Calculated properties

r2SCAN+U predicts that strontium nickelate (Pm-3m) has an interband imaginary permittivity ε″ at 3 eV of 4.6 and an interband imaginary permittivity ε″ at 5 eV of 0.63.